We ran binary-encounter-Bethe (BEB) theory on G0W0 levels//ωB97X-D3(BJ) on gaseous HfCl3Br (name: bromotrichlorohafnium) (remark: not checked against measurements) and found that its total electron-impact ionization cross section at 100 eV is 17.0 Å², its total electron-impact ionization cross section at 200 eV is 13.1 Å², its total electron-impact ionization cross section at 500 eV is 7.46 Å² and its total electron-impact ionization cross section at 1000 eV is 4.47 Å².

We ran binary-encounter-Bethe (BEB) theory on G0W0 levels//ωB97X-D3(BJ) on gaseous IrO2(OH) (name: hydroxodioxoiridium) (remark: not checked against measurements) and found that its total electron-impact ionization cross section at 100 eV is 10.1 Å², its total electron-impact ionization cross section at 200 eV is 8.68 Å², its total electron-impact ionization cross section at 500 eV is 5.44 Å² and its total electron-impact ionization cross section at 1000 eV is 3.39 Å².

We ran binary-encounter-Bethe (BEB) theory on G0W0 levels//ωB97X-D3(BJ) on gaseous SiF3I (name: trifluoroiodosilane) (remark: not checked against measurements) and found that its total electron-impact ionization cross section at 100 eV is 9.98 Å², its total electron-impact ionization cross section at 200 eV is 8.33 Å², its total electron-impact ionization cross section at 500 eV is 5.14 Å² and its total electron-impact ionization cross section at 1000 eV is 3.19 Å².

When gaseous AlCl3(PMe3) (name: trichloro(trimethylphosphine)aluminium) is calculated with binary-encounter-Bethe (BEB) theory on G0W0 levels//ωB97X-D3(BJ) (remark: not checked against measurements), the total electron-impact ionization cross section at 100 eV is 24.7 Å², the total electron-impact ionization cross section at 200 eV is 18.9 Å², the total electron-impact ionization cross section at 500 eV is 10.7 Å² and the total electron-impact ionization cross section at 1000 eV is 6.41 Å².

When gaseous ZnCl(OAc) (name: (acetato)chlorozinc) is calculated with binary-encounter-Bethe (BEB) theory on G0W0 levels//ωB97X-D3(BJ) (remark: not checked against measurements), the total electron-impact ionization cross section at 100 eV is 13.1 Å², the total electron-impact ionization cross section at 200 eV is 11.3 Å², the total electron-impact ionization cross section at 500 eV is 7.26 Å² and the total electron-impact ionization cross section at 1000 eV is 4.61 Å².

When gaseous AlH2(SiH3) (name: dihydrido(silyl)aluminium) is calculated with binary-encounter-Bethe (BEB) theory on G0W0 levels//ωB97X-D3(BJ) (remark: not checked against measurements), the total electron-impact ionization cross section at 100 eV is 8.20 Å², the total electron-impact ionization cross section at 200 eV is 5.88 Å², the total electron-impact ionization cross section at 500 eV is 3.19 Å² and the total electron-impact ionization cross section at 1000 eV is 1.87 Å².

We ran binary-encounter-Bethe (BEB) theory on G0W0 levels//ωB97X-D3(BJ) on gaseous Zn(CH2tBu)Cl (name: chloro(neopentyl)zinc) (remark: not checked against measurements) and found that its total electron-impact ionization cross section at 100 eV is 20.1 Å², its total electron-impact ionization cross section at 200 eV is 16.3 Å², its total electron-impact ionization cross section at 500 eV is 9.86 Å² and its total electron-impact ionization cross section at 1000 eV is 6.10 Å².

We ran binary-encounter-Bethe (BEB) theory on G0W0 levels//ωB97X-D3(BJ) on gaseous BCl2(NH2) (name: aminodichloroborane) (remark: not checked against measurements) and found that its total electron-impact ionization cross section at 100 eV is 10.7 Å², its total electron-impact ionization cross section at 200 eV is 8.35 Å², its total electron-impact ionization cross section at 500 eV is 4.83 Å² and its total electron-impact ionization cross section at 1000 eV is 2.91 Å².